compound; symmetry; method; bulk modulus [GPa]
SnCuRb3O5; P21/m; r2SCAN+rVV10; 40